Simulation summary

the reaction Ti(N(CH3)2)2Cl2* → Ti(N(CH3)2)Cl2* + N(CH3)2* on Si-terminated C54-TiSi2(111) precovered with 17.6 Ti per nm², 1.36 nm² cell | RPBE//rev-vdW-DF2 (remark: the program warned about an electronic state) | ETS relative to the gas-phase reactant: -2.18 eV | ETS(covered) − ETS(clean), both relative to the gas phase: -2.57 eV
ScI₃* dissociation to ScI₂* and I* on the Al/Sc-terminated Al₃Sc(111) surface at a preadsorbed Al coverage of 16.4 nm⁻², 1.16 nm² cell | rev-vdW-DF2 (remark: this method missed its lab check on clean surfaces' barriers; the barrier may be too high, as the path starts above the reactants' lowest state; the saddle has no imaginary mode on a rigid slab; the surface itself rearranges; the saddle is mainly another motion than the bond's breaking) | ETS relative to the gas-phase reactant: -2.42 eV | ETS(covered) − ETS(clean), both relative to the gas phase: 0.48 eV
reaction CoCp2* → Co(Cp)* + (Cp)* on Co/Si-terminated CoSi(100) precovered with 5.1 CH3 per nm², 1.56 nm² cell | RPBE//rev-vdW-DF2 (remark: a lower path may have been missed; DFT didn't follow the whole path) | ETS relative to the gas-phase reactant: 3.05 eV
the reaction CH3CH(CH3)OH* → CH3CH(CH3)O* + H* on Rh(111) precovered with 9.9 F per nm², 1.01 nm² cell | RPBE//rev-vdW-DF2 (remark: any barrier to entering the layer is left out) | ETS relative to the gas-phase reactant: 1.43 eV